DFT results

With ωB97M-V//ωB97X-D3(BJ), we obtain for the gas-phase dissociative ionization e⁻ + Ta(NtBu)(NH2) → Ta(NH2) + NtBu⁺ (rearranged) + 2 e⁻ (remark: not checked against measurements) a thermodynamic threshold energy at 0 K of 11.73 eV.
With ωB97M-V//ωB97X-D3(BJ), we obtain for the gas-phase ion-pair formation e⁻ + NiCl2(NMe3) → NiCl(NMe3)⁺ + Cl⁻ + e⁻ (remark: not checked against measurements) a thermodynamic threshold energy at 0 K of 7.25 eV.